{"formula": "MgMoN2", "sg": "P63/mmc", "xc": "DFT (r2SCAN)", "temperature coefficient of the valence band edge at 300 K (fixed lattice) [meV/K]": -0.01, "fixed-lattice zero-point renormalisation of the valence band edge [meV]": 18, "fixed-lattice ΔE_VBM(300 K) [meV]": 16}
{"formula": "Sr2GeO4 (strontium orthogermanate)", "sg": "P21/c", "xc": "DFT (r2SCAN)", "slope of the CB edge energy vs. temperature at T = 300 K in a fixed cell [meV/K]": -0.47, "zero-point renormalization of the conduction band minimum at fixed lattice parameters [meV]": -199, "phonon-induced CBM shift at T = 300 K in a fixed cell [meV]": -280}
{"formula": "orthorhombic magnesium tin nitride", "xc": "DFT (r2SCAN)", "temperature coefficient of the valence band edge at 300 K (fixed lattice) [meV/K]": 0.19, "fixed-lattice zero-point renormalisation of the valence band edge [meV]": 107, "fixed-lattice ΔE_VBM(300 K) [meV]": 140}
{"formula": "2-manganese tetraphosphide", "sg": "P-1", "xc": "DFT (r2SCAN)", "slope of the CB edge energy vs. temperature at T = 300 K in a fixed cell [meV/K]": -0.17, "zero-point renormalization of the conduction band minimum at fixed lattice parameters [meV]": -53, "phonon-induced CBM shift at T = 300 K in a fixed cell [meV]": -80}
{"formula": "RhSbSe", "sg": "P213", "xc": "DFT (r2SCAN)", "slope of the CB edge energy vs. temperature at T = 300 K in a fixed cell [meV/K]": -0.13, "zero-point renormalization of the conduction band minimum at fixed lattice parameters [meV]": -21, "phonon-induced CBM shift at T = 300 K in a fixed cell [meV]": -49}
{"formula": "Y3CuGeS7", "sg": "P63", "xc": "DFT (r2SCAN)", "slope of the CB edge energy vs. temperature at T = 300 K in a fixed cell [meV/K]": -0.47, "zero-point renormalization of the conduction band minimum at fixed lattice parameters [meV]": -109, "phonon-induced CBM shift at T = 300 K in a fixed cell [meV]": -197}
{"formula": "Li2In2SiS6", "sg": "Cc", "xc": "DFT (r2SCAN)", "temperature coefficient of the valence band edge at 300 K (fixed lattice) [meV/K]": 0.46, "fixed-lattice zero-point renormalisation of the valence band edge [meV]": 114, "fixed-lattice ΔE_VBM(300 K) [meV]": 207}
{"formula": "In2AsP", "sg": "I-42d", "xc": "DFT (r2SCAN)", "temperature coefficient of the valence band edge at 300 K (fixed lattice) [meV/K]": 0.13, "fixed-lattice zero-point renormalisation of the valence band edge [meV]": 20, "fixed-lattice ΔE_VBM(300 K) [meV]": 50}